Simulation summary

r2SCAN meta-GGA run on Ti2Zr2SiGe [Amm2], 1 + 1 superlattice finished: density of states within about 0.4 eV of the Fermi level = 1.073 states/eV per atom
rev-vdW-DF2 run on PbSe, two-dimensional (2D) nanosheet, double layer, interlayer rotation 180°, Pb–Pb eclipsed across the interface finished: lattice constant a = 4.069 Å, mean distance to the nearest neighbour = 2.821 Å, height between the outermost atoms = 5.993 Å, spacing of the two layers' centres = 4.432 Å
r2SCAN meta-GGA run on BrNTh [P4/nmm] finished: volume = 22.5 Å³ per atom
PET-OMAD-S (machine-learned potential) run on Au2Cu2In3Sn [Pmm2] finished: volume = 19.1 Å³ per atom
SCAN run on ordered Mo3Si0.5Ge0.5 [Pm-3], m/n superlattice, m = 1, n = 1 finished: density of states within about 0.4 eV of the Fermi level = 0.439 states/eV per atom
PBE+D3(BJ) run on ordered In0.5Ga0.5Se, two-dimensional (2D) nanosheet, double layer, 180° relative rotation, Se facing a hollow of the other layer (remark: doubtful) finished: ionization energy = 5.71 eV
r2SCAN meta-GGA run on LaYGe4 [P6/mmm], 1 + 1 superlattice finished: volume = 22.7 Å³ per atom
DFT (PBEsol) run on MoWN2 [P3m1], 2 + 2 superlattice finished: density of states within about 0.4 eV of the Fermi level = 0.368 states/eV per atom